Calculated properties

compound & symmetry & method & lowest zone-center optical phonon frequency (negative if imaginary) [cm-1] \\
\hline
Ru2CoCu & P-6m2 & PET-OMat-S (machine-learned potential) & 99.91 \\